Simulation summary

r²SCAN predicts that Nb$_{12}$CrGa$_{5}$C$_{6}$ [P-62m] has a ΔH$_{f}$ of -0.53 eV/atom.
r²SCAN gives Cu2RuO3 [P-1] a ΔH$_{f}$ of -0.78 eV/atom.
r²SCAN gives the (11-21) surface of Sc3Ru4Zn5 [P-3m1] a surface energy of 1.63 J m⁻².
HSE06 predicts that sinoite (Si$_{2}$ON$_{2}$) has a calculated VBM–CBM gap of 6.60 eV.
r²SCAN gives InGeSi [P-3m1] a mean atomic volume of 23.6 Å^3/atom.
r²SCAN gives ThTi6N2 [C2/m] a density of 6.27 g/cm³, a formation energy with respect to competing phases of 168 meV per atom, a cohesive energy E$_{c}$ of 5.65 eV/atom and a DOS at the Fermi level of 0.80 per eV per atom.
r²SCAN predicts that W3Ge2 [P63/mmc] has a total magnetic moment per atom of 0.00 μB per atom.
r²SCAN+rVV10 gives NiFeAl$_{2}$S$_{5}$ [Cm] a largest atomic magnetic moment of 3.31 μ_B and a saturation magnetization of 0.00 T.